Calculated properties

Task: estimate the BEEF-vdW result for Ta5V3N6 (C2/m).
Answer: energy of formation -0.85 eV/atom